S impurity at the (10-11) symmetric tilt boundary with [1-210] tilt axis in hexagonal close-packed Ru, area per solute atom of 0.66 nm²; RPBE (remark: only its sign in r2SCAN was checked against measurements); Rice-Wang ΔW_sep per solute, most favorable free-surface site on either side of the fracture (< 0 embrittling) -3.95 eV
S-doped Cu Σ5 (210)[001] symmetric tilt grain boundary (fcc), area per solute atom of 0.86 nm²; DFT (PBEsol) (remark: only its sign in r2SCAN was checked against measurements); change in ideal work of separation per segregant atom, Rice-Wang thermodynamic model, segregant remaining at its as-fractured site (negative if embrittling) -1.13 eV
Cu at the Σ11 (332)[1-10] STGB in bcc Mo, area per solute atom of 0.93 nm²; DFT (PBEsol) (remark: only its sign in r2SCAN was checked against measurements); Rice-Wang ΔW_sep per solute, most favorable free-surface site on either side of the fracture (< 0 embrittling) -0.43 eV